{"compound": "Cu₁₂Al₃Ti", "space_group": "Fmm2, #42", "system": "+1% [100] uniaxial strain, lateral dimensions fixed", "method": "PBEsol", "density of states within about 0.4 eV of the Fermi level [states/eV per atom]": 0.322, "energy relative to the unstrained cell [meV/atom]": 0.885, "uniaxial stress, positive in tension [GPa]": 2.681}
{"compound": "Sn₃Cu₆AgNi₂", "space_group": "Imm2, #44", "system": "pressurized to 10 GPa", "method": "PBEsol", "density of states within about 0.4 eV of the Fermi level [states/eV per atom]": 0.368}
{"compound": "W18O49", "space_group": "P2/m", "system": "+0.75% biaxial strain in the (001) plane", "method": "BLYP", "density of states within about 0.4 eV of the Fermi level [states/eV per atom]": 0.188}
{"compound": "Ru₂Ni₄CoSi₄", "space_group": "P3m1, #156", "system": "same cell size and shape as CoNi₄Ru₂Ge₄", "method": "AM05", "density of states within about 0.4 eV of the Fermi level [states/eV per atom]": 0.811}
{"compound": "Al₁₁Ti₅", "space_group": "P4mm, #99", "system": "+3.6% axial strain in the [110] direction", "method": "optB88-vdW", "density of states within about 0.4 eV of the Fermi level [states/eV per atom]": 0.488}
{"compound": "GeNiSi", "space_group": "Pnma, #62", "system": "same cell size and shape as GeRuSi", "method": "PBEsol", "density of states within about 0.4 eV of the Fermi level [states/eV per atom]": 0.423}
{"compound": "In₃Cu₁₂Fe", "space_group": "P4/mmm, #123", "system": "+4.5% [100] uniaxial strain, lateral dimensions fixed", "method": "HSE12s", "density of states within about 0.4 eV of the Fermi level [states/eV per atom]": 0.252, "spin polarisation near the Fermi level [%]": -6.54, "largest spin moment on one atom [μB]": 3.606}
{"compound": "Ru₃TiBa₄O₁₂", "space_group": "R-3m, #166", "system": "pressurized to 2.5 GPa", "method": "r²SCAN", "remark": "doubtful: the average over energy may be far from the value at the Fermi level itself, and can even change the other way", "density of states within about 0.4 eV of the Fermi level [states/eV per atom]": 0.296, "spin polarisation near the Fermi level [%]": -52.54}